Simulation summary

tetragonal HfO2:Sr,Ta (P42/nmc, 6.25% Sr and 12.5% Ta relative to all cations), stress-free, one quasi-random Hf26Ta4Sr2O64 cell by r2SCAN+rVV10 (remark: the tetragonal cell is distorted, and is tetragonal only on average) -> Bader charge of Ta (average) 3.03 e, Bader charge of Hf (average) 2.74 e, Bader charge of Sr (average) 1.59 e, Bader charge of O (average) -1.35 e